Calculated properties

When Mg4PdPtH8 in Cmmm is calculated with r2SCAN, the mean interatomic distance between platinum and its 2 nearest neighbouring atoms is 1.624 Å.
We ran r2SCAN on Pd3Se4 in C2/m and found that its Debye characteristic temperature from elastic data is 219.6 K.
When Be incorporated on the Fe sublattice in L12 Fe3Ga (16.7% Be substitution) is calculated with r2SCAN-L, the DOS within ~0.4 eV of E_F is 0.564 states/eV per atom, the spin polarization around the Fermi energy is -35.07 %, the total magnetization of the cell is 10.9 μ_B and the largest on-site spin moment is 2.306 μ_B.
We ran r2SCAN on Sr2Ir2CuSi3 in Amm2 and found that its unit-cell edge length a is 4.157 Å, its b is 4.247 Å, its lattice constant c is 17.14 Å, its density is 7.765 g/cm^3, its average nearest-neighbor distance is 2.588 Å and its closest atom–atom distance is 2.388 Å.
When a neutral interstitial C atom in IrPd2Zn5 in I4/mmm (32-atom supercell) is calculated with optB88-vdW, the DOS within ~0.4 eV of E_F is 0.286 states/eV per atom.
When a neutral Al-on-Pt antisite in RhPtAl2 in Cmmm (32-atom cell) is calculated with LAK, the DOS within ~0.4 eV of E_F is 0.304 states/eV per atom.
When the (10-10) surface of RhZn2Al6 in P-62m (6.1 Å film) is calculated with r2SCAN, the surface energy σ is 0.98 J/m².
When AgBC4PN3 in R3m is calculated with r2SCAN, the volume is 20.3 Å³/atom.
When Zn incorporated on the Al sublattice in MnFe2Al in I4/mmm (sublattice concentration 1/8) is calculated with PBEsol+DMFT, the max. long-lived d moment (PM state) is 2.283 μ_B and the highest instantaneous on-site magnetic moment of the d electrons is 2.765 μ_B.
We ran PBEsol on Sn incorporated on the Sb sublattice in CaPt5Sb in P-1 (sublattice concentration 1/6) and found that its energy of substitution is -0.09 eV.
We ran r2SCAN on a neutral Sr-on-La antisite in SrLaTi2O6 in Pmn21 (40-atom cell) (remark: doubtful: the result may have an error that comes from the set-up or the analysis) and found that its mean outward relaxation of the nearest neighbours around the defect is 0.063 Å.
When the (010) surface of RbInP in C2/m (10.4 Å film) is calculated with optB88-vdW, the theoretical minimum direct energy gap is 0.621 eV.